Within RPBE//rev-vdW-DF2, SiC adsorbed on Al-terminated Al3Ta(110) (remark: the same calculation in rev-vdW-DF2 missed its lab check) is found to have a formation energy taking CH4(g), SiH4(g) and H2(g) as reference states of 2.19 eV.

Within RPBE//rev-vdW-DF2, adsorbed CH3CH2CH2CH2 on Ru(10-11) (remark: the same calculation in rev-vdW-DF2 missed its lab check) is found to have a formation energy relative to CH4(g) and H2(g) of 3.13 eV.